non-crystalline In–Ga–Zn oxide with [In]:[Ga]:[Zn] = 2:3:1, In atom (bonded to 5 O; 3.92 Å from the defect) at an O vacancy holding one H (charge -1; as H on metal; the missing O was bonded to 2 In, 1 Ga and 1 Zn; nearest metals In at 1.7 Å, Zn at 2.2 Å, Ga at 2.3 Å, In at 3.1 Å and Ga at 3.4 Å) by DFT-r2SCAN (remark: such values missed their lab check, which had only other elements; a learned potential made the glass; it may ionize in a larger cell; metals trap two of the electrons, and in HSE06 such forms are almost never as stable as charge +1) -> quadrupole coupling C_Q of ¹¹⁵In 179 MHz, field-gradient asymmetry η 0.37
otherwise unpassivated AlN(101̄0) surface, reaction NH3(g) + H* → NH2* + H2(g) (exchange with a surface group; the molecule's H atom bonds to the surface group's H atom, and the rest of the molecule stays on the surface) at a surface Al atom, slab model with a 1.23 nm² lateral cell by r2SCAN+rVV10 (remark: not checked against measurements; a higher saddle may lie on the way; the barrier may be largely the molecule's release from another site; the saddle covers only a later part of the step; the saddle covers only part of the step; the saddle may be that of another motion) -> reverse barrier (from the adsorbed products) 0.04 eV
Na₂Si₂O₅ with an amorphous structure, one H2 molecule, at one cell's bottleneck, in a ring of 2 Na, 3 Si and 5 O atoms, centred 1.74 Å from the nearest atom of the undisturbed glass, closest contact H to O 2.01 Å by rev-vdW-DF2 on r2SCAN+rVV10 geometries (remark: not checked against measurements; a learned potential made the glass; bonds of the glass change) -> barrier to permeation (highest point of the easiest path through the glass, relative to the free gas) 0.72 eV, barrier to diffusion (highest point of the easiest path through the glass, relative to the lowest site) 0.76 eV
lone Ti adatom on stepped Pd(111) at the B step (triangular microfacet) by transition-state theory on r2SCAN+rVV10 with PBEsol's prefactor (remark: this method missed its lab check on barriers; the adatom is metastable, as it's lower once it enters or rearranges the surface; the slab's magnetism may be an artefact) -> rate per path of descending the step by a hop (25 °C) 1.4e-08 s⁻¹, rate per path of descending the step by a hop (100 °C) 0.00018 s⁻¹, rate per path of descending the step by a hop (250 °C) 8.3 s⁻¹, rate per path of descending the step by a hop (400 °C) 3200 s⁻¹
(CH₃)₂NNH₂* → N(CH₃)₂* + NH₂* step on acac-precovered Rh(111) (1.9 acac nm⁻²), 1.57 nm² cell, acac: acetylacetonate by RPBE//rev-vdW-DF2 (remark: any barrier to entering the layer is left out) -> energy of the transition state relative to the gas-phase reactant 0.45 eV
Bi/Ni(100) (single adatom) by r2SCAN+rVV10 (remark: this method missed its lab check on metal adatoms) -> adsorption energy from the free atom (negative if bound) -4.300 eV
cleavage of the In-O bond of an In(OH)₂(H₂O)-OZn(OH)(H₂O)₂ model cluster (oxide of In, Ga, Zn or Sn, e.g. IGZO, ITO) by H₃PO₄ in water, 3 extra explicit H2O, [etchant] = 1 M, incoming ligand coordinates to the metal first by ωB97M-V/C-PCM//B3LYP-D4 (remark: this method missed its lab check; the change with temperature is unreliable; the metal has fewer neighbors than in many solids, so may react far more easily than its film; the metal may hold too few waters; ωB97M-V's barriers on metals are below measured ones; forms with a further bridge, which can be much lower, were left out) -> log10 of the Eyring rate per bond in s⁻¹ (80 °C, 1 mol/L of etchant) 6.0, log10 of the Eyring rate per bond in s⁻¹ (160 °C, 1 mol/L of etchant) 7.0
tetragonal Sn (I4₁/amd, No. 141), tI4 β-Sn-type structure, tension along [100] under uniaxial stress by DFT-r2SCAN (remark: past the peak, where the crystal may have given way) -> strain energy (at 5% tensile strain) 11.6 meV/atom